DFT results

Calculations on the encounter complex for gas-phase conversion of Ga(C2H5)(CH3)2 and Al(CH3)3 into Ga(CH3)3 and Al(C2H5)(CH3)2 by ligand exchange (singlet state) with PBE0-D3(BJ)//ωB97X-D3(BJ) (remark: not checked against measurements) yield an enthalpy relative to the separated reactants at 298 K of -67.2 kJ/mol.
Calculations on the reactant complex of the gas-phase abstraction Cu(P(CH3)3)(acac) + CH3 → Cu(CH3C(O)CHC(CH2)O)(P(CH3)3) + CH4 (doublet; acac: acetylacetonate) with PBE0-D3(BJ)//ωB97X-D3(BJ) (remark: not checked against measurements) yield an enthalpy relative to the separated reactants at 298 K of -64.6 kJ/mol.
Calculations on the reactant complex of the gas-phase abstraction Pt(CH3)2(CO)2 + CH3 → Pt(CH2)(CH3)(CO)2 + CH4 (doublet) with PW6B95-D3(BJ)//ωB97X-D3(BJ) (remark: not checked against measurements) yield an enthalpy relative to the separated reactants at 298 K of -17.9 kJ/mol.
Calculations on the reactant complex of the gas-phase protolysis Pt(CH3)(NH2)2Cp + NH3 → Pt(NH2)3Cp + CH4 (singlet) with ωB97M-V//ωB97X-D3(BJ) (remark: not checked against measurements) yield an enthalpy relative to the separated reactants at 298 K of -35.0 kJ/mol.
Calculations on the gas-phase PtF6 + SiCl4 ligand-exchange product complex before dissociation into PtClF5 and SiCl3F (total spin 1) with PW6B95-D3(BJ)//ωB97X-D3(BJ) (remark: not checked against measurements; strong spin-orbit coupling is left out) yield an enthalpy relative to the separated reactants at 298 K of -164.4 kJ/mol.
Calculations on the reactant complex of the gas-phase ligand exchange NbI5 + Al(C2H5)3 → Nb(C2H5)I4 + Al(C2H5)2I (singlet) with ωB97M-V//ωB97X-D3(BJ) (remark: not checked against measurements) yield an enthalpy relative to the separated reactants at 298 K of -39.5 kJ/mol.
With r2SCAN-D4//ωB97X-D3(BJ), we obtain for the product complex (PC) for the silylation Ti(CH3)Cl3(g) + SiH2Cl2(g) → Ti(SiHCl2)(CH3)Cl2(g) + HCl(g) (singlet state) (remark: not checked against measurements) an enthalpy relative to the separated reactants at 298 K of 158.5 kJ/mol.
With PBE0-D3(BJ)//ωB97X-D3(BJ), we obtain for the encounter complex for gas-phase conversion of VOCl3 and AlI3 into VOCl2I and AlClI2 by ligand exchange (singlet state) (remark: not checked against measurements) an enthalpy relative to the separated reactants at 298 K of -62.0 kJ/mol.
With r2SCAN-D4//ωB97X-D3(BJ), we obtain for an intermediate of the gas-phase ligand exchange Co(Me-amd)2 + Zn(C2H5)2 → Co(Me-amd)(C2H5) + Zn(Me-amd)(C2H5) (quartet, with both the old and the new bonds; Me-amd: N,N'-dimethylacetamidinate) (remark: not checked against measurements) an enthalpy relative to the separated reactants at 298 K of -90.8 kJ/mol.
Calculations on the gas-phase InH2(CH3) + BH3 ligand-exchange product complex before dissociation into InH3 and BH2CH3 (singlet state) with ωB97M-V//ωB97X-D3(BJ) (remark: not checked against measurements) yield an enthalpy relative to the separated reactants at 298 K of -135.8 kJ/mol.
With PW6B95-D3(BJ)//ωB97X-D3(BJ), we obtain for the encounter complex for gas-phase conversion of TiH2Br2 and BH3 into TiH3Br and BH2Br by ligand exchange (singlet state) (remark: not checked against measurements) an enthalpy relative to the separated reactants at 298 K of -234.7 kJ/mol.
With PBE0-D3(BJ)//ωB97X-D3(BJ), we obtain for the reactant complex of the gas-phase oxidative addition RhCp + H2S → RhHCp(SH) (total spin 1) (remark: not checked against measurements) an enthalpy relative to the separated reactants at 298 K of -109.1 kJ/mol.
Calculations on the reactant complex of the gas-phase ligand exchange Hf(N(CH3)2)4 + Zn(C2H5)2 → Hf(N(CH3)2)3(C2H5) + Zn(N(CH3)2)(C2H5) (singlet state) with PW6B95-D3(BJ)//ωB97X-D3(BJ) (remark: not checked against measurements) yield an enthalpy relative to the separated reactants at 298 K of -45.2 kJ/mol.
With r2SCAN-D4//ωB97X-D3(BJ), we obtain for the encounter complex for gas-phase conversion of ZrF4 and SiH(CH3)3 into ZrHF3 and SiF(CH3)3 by ligand exchange (singlet state) (remark: not checked against measurements) an enthalpy relative to the separated reactants at 298 K of -30.6 kJ/mol.
Calculations on the reactant complex of the gas-phase oxidative addition Rh(EtCp)(CO) + PH3 → RhH(EtCp)(PH2)(CO) (singlet state) with PW6B95-D3(BJ)//ωB97X-D3(BJ) (remark: not checked against measurements) yield an enthalpy relative to the separated reactants at 298 K of -184.4 kJ/mol.
With r2SCAN-D4//ωB97X-D3(BJ), we obtain for the gas-phase SiBr4 + In(CH3)3 ligand-exchange product complex before dissociation into SiBr3CH3 and In(CH3)2Br (singlet state) (remark: not checked against measurements) an enthalpy relative to the separated reactants at 298 K of -149.1 kJ/mol.